{"formula": "Y2Sc4SiS5", "sg": "C2/m", "case": "(10-1) surface", "xc": "r2SCAN", "surface formation energy [J m⁻²]": 0.68}
{"formula": "K₅InS₄(111) slab", "sg": "No. 61", "xc": "r2SCAN+rVV10", "surface formation energy [J m⁻²]": 0.23}
{"formula": "SbAsTe₂Se(011̄8) slab", "sg": "No. 160", "xc": "r2SCAN+rVV10", "surface formation energy [J m⁻²]": 0.33}
{"formula": "Ca3HfSi2O9", "sg": "P21/c", "case": "(012) surface", "xc": "r2SCAN", "surface formation energy [J m⁻²]": 1.27}
{"formula": "Li₄Ag₂Te₃(011̄1) slab", "sg": "No. 164", "xc": "r2SCAN+D4", "surface formation energy [J m⁻²]": 0.31}
{"formula": "MgAl₄Te₇(011̄) slab", "sg": "No. 1", "xc": "r2SCAN", "remark": "may be polar", "surface formation energy [J m⁻²]": 0.40}
{"formula": "C₂H₆B₂F₂(21̄0) slab", "sg": "No. 2", "xc": "r2SCAN+D4", "surface formation energy [J m⁻²]": 0.09}
{"formula": "BeSiB2O6", "sg": "Fdd2", "case": "(103) surface", "xc": "r2SCAN", "remark": "may be polar", "surface formation energy [J m⁻²]": 1.35}
{"formula": "Sr4Ga8Ge15", "sg": "I-42m", "case": "(312) surface", "xc": "r2SCAN+rVV10", "remark": "may be polar", "surface formation energy [J m⁻²]": 1.06}
{"formula": "Na₅Ge₂Se₅(111) slab", "sg": "No. 2", "xc": "r2SCAN+rVV10", "surface formation energy [J m⁻²]": 0.35}
{"formula": "Ni₂O₃(112̄6) slab", "sg": "No. 167", "xc": "r2SCAN", "surface formation energy [J m⁻²]": 1.62}
{"formula": "NaGaSnP2", "sg": "P63mc", "case": "(21-30) surface", "xc": "r2SCAN+rVV10", "surface formation energy [J m⁻²]": 0.95}
{"formula": "BiWSe₂(0001) slab", "sg": "No. 187", "xc": "r2SCAN+rVV10", "surface formation energy [J m⁻²]": 0.17}
{"formula": "Cr₄AlB₄(121) slab", "sg": "No. 71", "xc": "r2SCAN", "surface formation energy [J m⁻²]": 2.61}
{"formula": "beta′-MoO₃(001) slab", "xc": "r2SCAN", "remark": "may be polar", "surface formation energy [J m⁻²]": 1.59}
{"formula": "Sc2SiBSe", "sg": "P-6m2", "case": "(0001) surface", "xc": "r2SCAN", "surface formation energy [J m⁻²]": 1.21}
{"formula": "Zr₅Pt₂Au₃In₃Sn₂(051) slab", "sg": "No. 44", "xc": "r2SCAN", "surface formation energy [J m⁻²]": 1.53}
{"formula": "NdAc₃Be₄O₁₀(1̄11) slab", "sg": "No. 1", "xc": "r2SCAN", "surface formation energy [J m⁻²]": 1.20}
{"formula": "WBe₂(001) slab", "sg": "No. 139", "xc": "r2SCAN", "surface formation energy [J m⁻²]": 2.07}
{"formula": "Pt2Sn3Sb", "sg": "Pn-3m", "case": "(110) surface", "xc": "r2SCAN", "surface formation energy [J m⁻²]": 0.51}
{"formula": "Ba2ScIrO6", "sg": "Fm-3m", "case": "(210) surface", "xc": "r2SCAN", "surface formation energy [J m⁻²]": 1.40}
{"formula": "PtHg₂(100) slab", "sg": "No. 123", "xc": "PBEsol", "surface formation energy [J m⁻²]": 0.72}
{"formula": "TiB12", "sg": "Fm-3m", "case": "(311) surface", "xc": "r2SCAN", "remark": "perhaps lowered by a distortion", "surface formation energy [J m⁻²]": 2.44}
{"formula": "Sc₈O₇N(0001) slab", "sg": "No. 166", "xc": "r2SCAN", "surface formation energy [J m⁻²]": 1.09}